crystal & system & functional & remark & core-level Cu 2p3/2 binding energy (from the Fermi level, calibrated to one measured line) [eV] & core-level Cu 2p3/2 binding-energy shift (relative to the substrate's own line) [eV] & initial-state part of the Cu 2p3/2 shift (relative to the substrate's own line) [eV] & final-state (screening) part of the Cu 2p3/2 shift (relative to the substrate's own line) [eV] \\
\hline
uncovered (111) face of copper & surface Cu atom (bonded to 9 Cu, and to In of the adsorbate; level with the adsorbate-free surface's top heavy atom; one of 3 alike) beside intact adsorbed InMe3, areal coverage of 1.14 per square nanometer & r2SCAN ΔSCF on r2SCAN+rVV10 geometries & its lab check passed, but had no case like this; at best metastable, as a reacted form is lower & 932.64 & -0.16 & -0.23 & 0.07 \\